| compound | space group | case | theory | remark | isotropic ²⁷Al HFCC [MHz] | axial part b of the aluminum-27 hyperfine interaction (A∥ = A$_{iso}$ + 2b) [MHz] |
|---|---|---|---|---|---|---|
| sapphire (Al$_2$O$_3$) | - | C–Cu defect pair ($\mathrm{C_{O}}$–$\mathrm{Cu_{i}}$), charge 0, spin 1/2, about C1 symmetry, nucleus: Al with 5 O at 1.87 to 2.04 Å and 1 C at 1.97 Å, 3.55 Å from the atom with the most spin | r2SCAN on HSE06 geometries | the isotropic part lacks core polarization | 37.8 | 3.72 |
| wurtzite AlN | - | C–Y defect pair (CN–YAl), charge 0, spin 1/2, about C3v symmetry, nucleus: Al with 4 N at 1.89 to 1.95 Å, 7.15 Å from the atom with the most spin | r2SCAN on HSE06 geometries | the isotropic part lacks core polarization | 1.32 | 0.29 |
| hexagonal La$_2$O$_3$ | P-3m1 | Al–vacancy defect pair (AlLa–VO), charge -2, spin 1, on the O site with 4 La at a mean 2.39 Å, about C1 symmetry, nucleus: Al with 3 O at 1.83 to 1.86 Å, part of the defect, 3.91 Å from the atom with the most spin | PBEsol on HSE06 geometries | the ground state is unsure; probably depends on the cell's size; the isotropic part lacks core polarization | -4.91 | -0.19 |
| C | Fd-3m | Al–B defect pair (AlC–BC), charge +1, spin 1/2, about Cs symmetry, nucleus: Al with 3 C at 1.80 to 1.84 Å and 1 B at 1.92 Å, part of the defect, 1.84 Å from the atom with the most spin | hybrid DFT (HSE06) | probably depends on the cell's size; the isotropic part lacks core polarization | -63.8 | 19.0 |